## ordered CdSe0.5Te0.5 (P3m1), (0001) biaxial strain, ε = +2.25%
SevenNet-l3i5 (machine-learned potential) results
remark: without LO-TO splitting
top zone-centre optical mode: 159 cm^-1

## HfZr2N3 (P-3m1)
PET-OMat-S (machine-learned potential) results
formation energy per atom: -1.82 eV per atom

## Cr3FeSi4 (R3), (0001) biaxial strain, ε = +1.2%
MACE-MPA-0 (machine-learned potential) results
mean atomic volume: 12.4 A^3/atom

## CoPdSi2 (P4mm)
PET-OMat-S (machine-learned potential) results
mean atomic volume: 12.9 A^3/atom

## Co2PBr (P-6m2), (0001) biaxial strain, ε = -0.5%
r2SCAN results
average band velocity magnitude at EF: 2.159 10⁵ m/s
E_strain: 0.629 meV atom⁻¹
⟨σ∥⟩ (tension positive): -1.290 GPa

## cubic perovskite rubidium lead bromide
LDA results
νH: 0.333
speed of sound (longitudinal, polycrystalline): 2.814 km/s
transverse acoustic velocity vT in polycrystalline form: 1.407 km/s
elastic-constant Debye temperature TD: 139.6 K

## NaInBr4 (R-3m)
PBE results
theoretical density: 4.152 g/cm3
nearest-neighbor distance averaged over all atoms: 2.822 angstrom
unit cell dimension a: 5.420 angstrom
c-axis lattice parameter: 21.57 angstrom
average distance from the Br site to the atoms in its nearest-neighbour shell: 3.299 angstrom

## mercury (C2/m)
PBE results
remark: doubtful
computed band gap: 0.00 eV
experiment: Hg (solid): band gap = 0 eV (a metal, no gap)

## Ta3NbWMo3 (Cmm2), (001) biaxial strain, ε = -0.5%
PET-OMAD-S (machine-learned potential) results
E_strain: 0.703 meV atom⁻¹
⟨σ∥⟩ (tension positive): -1.328 GPa

## L12-ordered Au3Cu, -1% strain applied along the [001] axis
LDA results
average band velocity magnitude at EF: 8.238 10⁵ m/s
E_strain: 0.323 meV atom⁻¹
stress along the uniaxial loading direction (positive for tension): -0.681 GPa

## chromium tantalate (I41md), (001) biaxial strain, ε = +3%
PBEsol results
magnetic moment: 0.50 μB per atom

## MnSn2 (I4/mcm), -0.5% uniaxial strain along [100]
PBE results
c-axis lattice parameter: 5.405 angstrom
theoretical density: 8.234 g/cm3
nearest-neighbor distance averaged over all atoms: 2.775 angstrom
minimum distance from Sn to its nearest neighbors: 2.811 angstrom
maximum distance from Sn to its first-shell neighbors: 3.498 angstrom
mean transverse normal strain: 0.078 %
experiment: unstrained MnSn2 (CuAl2 type, I4/mcm): a = 6.66, c = 5.44 Å (X-ray diffraction)

## NbMoSi4 (Cmmm)
RPBE results
DOS within ~0.2 eV of EF: 0.291 states/eV per atom

## LiPb2LaTi4O12 (I4/mmm)
SevenNet-l3i5 (machine-learned potential) results
lowest ω_opt(Γ) (< 0 if imaginary): -195.2 cm^-1

## ordered Sc0.75In0.25N (P21/m)
PET-OMat-S (machine-learned potential) results
mean atomic volume: 11.9 A^3/atom

## Cd7Si (P4/mmm)
r2SCAN results
mean atomic volume: 21.2 A^3/atom